Computed values

Formula	Symmetry	Theory	Remark	Formation energy from the elements [eV/atom]
intermetallic Y3Pt2Ni	P4/mmm	DFT (r2SCAN)	-	-0.97
CoGaGe (cobalt gallium germanide)	F-43m	BEEF-vdW	doubtful: it includes the strain energy of another functional's geometry	-0.09
intermetallic CaNi4Sn6	I-42m	SOGGA	doubtful: it includes the strain energy of another functional's geometry	-0.37
Sr6Hg4Sn3Ge	C2	DFT (r2SCAN)	doubtful: it includes the strain energy of another functional's geometry	-0.61